AM05 predicts that substitutional oxygen (O_Si) in diamond cubic Si in Fd-3m (1 in 54) has a calculated E_gap (HOMO-LUMO) of 0.000 eV.
PET-OMAD-S (machine-learned potential) gives tetragonal Ag3Li in I4/mmm an average volume per atom of 16.0 Å^3/atom.
GGA-PBEsol gives indium at the germanium position (In_Ge) in orthorhombic Sn2GeSiO8 in Cmmm (1 in 4) a substitution energy of 1.77 eV.
PBE+D3 gives a sheet of SiS2 in P21/c (1 layer) an E_vac − E_VBM of 6.20 eV.